Computed values

| Crystal | System | Functional | Ti–Al nearest-neighbour bond length for charge 0 [angstrom] |
|---|---|---|---|
| zinc blende aluminum antimonide | titanium interstitial defect | r2SCAN+rVV10 | 2.64 |